When CuScTeS (space group P3m1) is calculated with r²SCAN+rVV10, the volume per atom is 22.1 Å³/atom. We ran r2SCAN on BaGa2Se4 (barium gallium selenide) (space group Cccm) and found that its volume per atom is 29.4 Å³/atom.